{"formula": "In3AlB2N6", "sg": "Cm", "xc": "rev-vdW-DF2", "theoretical VBM–CBM gap [eV]": 0.0}